Computed values

When polar Pca2₁ Hf0.5Zr0.5O2 containing Gd on 6.25% of cation sites together with compensating O-site vacancies on 1.56% of O sites ((001) film, -3% biaxial strain, Hf15Zr15Gd2O63 SQS cell, homogeneous polarization switching via the tetragonal phase) is calculated with LDA (remark: not checked against measurements), the switching barrier is 37.9 meV per formula unit, the energy of the reversed state relative to the start, with the dopants left in place is 23.3 meV per formula unit and the spontaneous polarization (half the charge switched along c) is 57.4 μC/cm².

We ran HSE06 on r2SCAN+rVV10 geometries on polar Pca2₁ Hf0.5Zr0.5O2 containing Ca on 3.12% of cation sites together with compensating O-site vacancies on 1.56% of O sites ((001) film, 0% biaxial strain, Zr16Hf15CaO63 SQS cell, homogeneous polarization switching via the tetragonal phase) (remark: not checked against measurements) and found that its switching barrier is 47.5 meV per formula unit.

We ran r2SCAN on Sc/Ta co-substituted Pca2₁ Hf0.5Zr0.5O2 (Sc on 6.25% of cation sites, Ta on 6.25% of cation sites) (fully relaxed at zero stress, one Hf14Zr14Sc2Ta2O64 special quasirandom structure, uniform switching path that exchanges the polar and spacer layers) (remark: not checked against measurements; another path to the same state is lower) and found that its switching barrier is 60.6 meV per formula unit.

We ran LDA on o-HfO2 (Pca2₁, polar) ((001) orientation, +1% biaxial strain, uniform P reversal, +P → tetragonal → -P) (remark: not checked against measurements) and found that its switching barrier is 84.5 meV per formula unit and its spontaneous polarization (half the charge switched along c) is 53.9 μC/cm².

We ran HSE06 on r2SCAN+rVV10 geometries on polar orthorhombic (Pca21) ZrO2 with Al on 6.25% of the cation sites and compensating vacancies on 1.56% of the O sites ((001) film at -1% biaxial strain, one quasi-random Zr30Al2O63 cell, uniform polarization reversal through the tetragonal structure) (remark: not checked against measurements) and found that its switching barrier is 41.7 meV per formula unit.

When wurtzite AlN with Zn on 25% of the cation sites and Hf on 25% of the cation sites (stress-free, one quasi-random Al24Zn12Hf12N48 cell, lowest unconstrained path found for polarization reversal in 48 formula units) is calculated with PBEsol (remark: not checked against measurements), the switching barrier is 60.4 meV per formula unit.

We ran LDA on polar Pca2₁ ZrO2 containing Y on 6.25% of cation sites together with compensating O-site vacancies on 1.56% of O sites ((111) film, -1% biaxial strain, Zr30Y2O63 SQS cell, homogeneous polarization switching via the tetragonal phase) (remark: not checked against measurements) and found that its switching barrier is 27.2 meV per formula unit, its energy of the reversed state relative to the start, with the dopants left in place is 13.8 meV per formula unit and its spontaneous polarization (half the charge switched along c) is 51.5 μC/cm².

We ran r2SCAN+rVV10 on polar Pca2₁ HfO2 containing Sr on 6.25% of cation sites together with compensating O-site vacancies on 3.12% of O sites (zero stress, one Hf30Sr2O62 SQS supercell, coherent switching path through the t-phase) (remark: not checked against measurements; the tetragonal structure is distorted) and found that its switching barrier is 72.5 meV per formula unit, its energy of the reversed state relative to the start, with the dopants left in place is 71.2 meV per formula unit and its spontaneous polarization (half the charge switched along c) is 41.0 μC/cm².

When polar orthorhombic (Pca21) ZrO2 with Mg on 3.12% of the cation sites and compensating vacancies on 1.56% of the O sites ((001) film at 0% biaxial strain, one quasi-random Zr31MgO63 cell, lowest unconstrained path found for polarization reversal in 32 formula units) is calculated with PBEsol (remark: not checked against measurements; the path passes a structure below both polar states), the switching barrier is 27.7 meV per formula unit.

When HfO2 in the polar orthorhombic Pca2_1 structure with La replacing 3.12% and Al replacing 3.12% of the cations, charge-balanced by vacancies on 1.56% of the O sites (zero external stress, single Hf30LaAlO63 SQS cell, lowest-lying free (unconstrained) switching path found, 32-f.u. cell) is calculated with PBEsol (remark: not checked against measurements), the switching barrier is 32.3 meV per formula unit.

We ran HSE06 on r2SCAN+rVV10 geometries on wurtzite Al0.67Sc0.33N with Ga on 8.33% of the cation sites (stress-free, one quasi-random Al28Sc16Ga4N48 cell, uniform polarization reversal through the layered hexagonal structure) (remark: not checked against measurements) and found that its switching barrier is 97.3 meV per formula unit.

When polar Pca2₁ ZrO2 containing Ga on 6.25% of cation sites together with compensating O-site vacancies on 1.56% of O sites (zero stress, single Zr30Ga2O63 SQS, homogeneous polarization switching via Pbcm, O ions crossing the cation planes) is calculated with r2SCAN+rVV10 (remark: not checked against measurements), the switching barrier is 124.1 meV per formula unit, the energy of the reversed state relative to the start, with the dopants left in place is 9.9 meV per formula unit and the spontaneous polarization (half the charge switched along c) is 71.8 μC/cm².

When polar orthorhombic (Pca21) HfO2 with Ce on 12.5% of the cation sites (stress-free, one quasi-random Hf28Ce4O64 cell, lowest unconstrained path found for polarization reversal in 32 formula units) is calculated with HSE06 on r2SCAN+rVV10 geometries (remark: not checked against measurements; its saddle is one of uniform reversal), the switching barrier is 54.2 meV per formula unit.

When polar Pca2₁ ZrO2 containing Ca on 3.12% of cation sites together with compensating O-site vacancies on 1.56% of O sites ((111) film, +1% biaxial strain, Zr31CaO63 SQS cell, homogeneous polarization switching with polar and spacer layers interchanged) is calculated with r2SCAN (remark: not checked against measurements), the switching barrier is 35.4 meV per formula unit, the energy of the reversed state relative to the start, with the dopants left in place is 14.1 meV per formula unit and the spontaneous polarization (half the charge switched along c) is 45.0 μC/cm².

We ran HSE06 on r2SCAN+rVV10 geometries on polar Pca2₁ Hf0.5Zr0.5O2 containing Y on 6.25% of cation sites together with compensating O-site vacancies on 1.56% of O sites ((001) epitaxial film, +2% biaxial strain, alloy modeled by one Hf15Zr15Y2O63 SQS, polarization reversal of 32 formula units along the lowest path found without constraints) (remark: not checked against measurements; the path passes a structure below both polar states; may be too low; its saddle is one of uniform reversal) and found that its switching barrier is 5.5 meV per formula unit.

When polar orthorhombic (Pca21) Hf0.5Zr0.5O2 ((111) film at -1% biaxial strain, one quasi-random Hf16Zr16O64 cell, lowest unconstrained path found for polarization reversal in 32 formula units) is calculated with r2SCAN+rVV10 (remark: not checked against measurements), the switching barrier is 39.2 meV per formula unit.

When HfO2:Ce (Pca2₁, Ce on 6.25% of cation sites) ((111) film, +1% biaxial strain, Hf30Ce2O64 SQS cell, homogeneous polarization switching via the tetragonal phase) is calculated with r2SCAN+rVV10 (remark: not checked against measurements), the switching barrier is 67.6 meV per formula unit, the energy of the reversed state relative to the start, with the dopants left in place is 0.5 meV per formula unit, the spontaneous polarization (half the charge switched along c) is 49.3 μC/cm² and the spontaneous polarization (normal to the film) is 28.4 μC/cm².

When wurtzite AlN doped with 33.3% In on the cation sites (zero external stress, single Al32In16N48 SQS cell, lowest-lying free (unconstrained) switching path found, 48-f.u. cell) is calculated with r2SCAN+rVV10 (remark: not checked against measurements), the switching barrier is 95.4 meV per formula unit.

When wurtzite AlN doped with 4.17% Lu on the cation sites (zero external stress, single Al46Lu2N48 SQS cell, lowest-lying free (unconstrained) switching path found, 48-f.u. cell) is calculated with HSE06 on r2SCAN+rVV10 geometries (remark: not checked against measurements), the switching barrier is 82.5 meV per formula unit.

We ran HSE06 on r2SCAN+rVV10 geometries on Gd/Ta co-substituted Pca2₁ HfO2 (Gd on 3.12% of cation sites, Ta on 3.12% of cation sites) (zero stress, one Hf30GdTaO64 SQS supercell, coherent switching path through the t-phase) (remark: not checked against measurements) and found that its switching barrier is 71.1 meV per formula unit.

When wurtzite Al0.67Sc0.33N with B on 16.7% of the cation sites (stress-free, one quasi-random Al24Sc16B8N48 cell, lowest unconstrained path found for polarization reversal in 48 formula units) is calculated with HSE06 on r2SCAN+rVV10 geometries (remark: not checked against measurements), the switching barrier is 59.0 meV per formula unit.

When wurtzite Al0.67Sc0.33N doped with 4.17% Y on the cation sites (zero external stress, single Al30Sc16Y2N48 SQS cell, lowest-lying free (unconstrained) switching path found, 48-f.u. cell) is calculated with r2SCAN+rVV10 (remark: not checked against measurements), the switching barrier is 61.8 meV per formula unit.

When polar orthorhombic (Pca21) ZrO2 with Ga on 6.25% of the cation sites and F on 3.12% of the anion sites (stress-free, one quasi-random Zr30Ga2O62F2 cell, uniform polarization reversal with the polar and spacer layers swapping roles) is calculated with r2SCAN (remark: not checked against measurements), the switching barrier is 42.3 meV per formula unit, the energy of the reversed state relative to the start, with the dopants left in place is 34.6 meV per formula unit and the spontaneous polarization (half the charge switched along c) is 42.9 μC/cm².

When wurtzite ZnO doped with 16.7% Mg on the cation sites (film orientation (0001), biaxial strain -2%, one Zn40Mg8O48 SQS, switching path: uniform, via layered hexagonal) is calculated with PBEsol (remark: not checked against measurements), the switching barrier is 318.1 meV per formula unit and the energy of the reversed state relative to the start, with the dopants left in place is -0.1 meV per formula unit.